Computed values

- Ni4Pt (space group C2/m), (100) slab, 7.2 Å film: MACE-MPA-0 (machine-learned potential) surface energy 2.23 J/m2
- Al2NP (space group P3m1), (11-20) surface, 5.2 Å film: rSCAN (remark: doubtful: it includes the strain energy of another functional's geometry) surface energy 0.79 J/m2